First-principles data

Compound	System	Method	Remark	Result
hydroxylated rutile SnO2(110), 4.7 OH_t and 4.7 OH_b per nm²	Sn atom (in C4H12N2Sn; bonded to 2 N, and to 2 O of the surface) of the adsorbed product of the step O-H* + O-Sn(NMe2)3* → (O)2Sn(NMe2)2* + HNMe2 (earlier: Sn(NMe2)4 binds at O-H and loses NMe2 as HNMe2), coverage 0.78 × 10¹⁴ cm⁻²	r2SCAN ΔSCF on r2SCAN+rVV10 geometries	its lab check passed, but had no case like this; its calibration, in a metal, may not carry over; the product may have lower forms	E_B(Sn 3d5/2) (adsorbate-free surface E_vac = 0, calibrated to one experimental line) 492.26 eV
H-decorated V_Si near the HfSiO4/Si(001) interface	distance from interface 1 3.1 Å, within Si, upper (001) face adjoining HfSiO4	r²SCAN	one site in one model; this method missed its lab check	silicon-hydrogen bond length, charge state 0 1.506 Å; harmonic Si-H stretch wavenumber, charge state 0 2063 cm-1; anharmonically corrected Si-H stretching frequency, q = 0 1974 cm-1; harmonic Si–²H stretching frequency, charge state 0 1484 cm-1; anharmonic Si–D stretching-mode wavenumber (q = 0) 1438 cm-1